Computed values

* Hf4GeSi (space group P4/mcc, #124), (101) face, 10.2 Å slab: DFT (LDA) work function 3.79 eV
* Cu2Ti3O (space group P4132, #213), (001) face, 8.3 Å slab: hybrid DFT (HSE06) work function 3.75 eV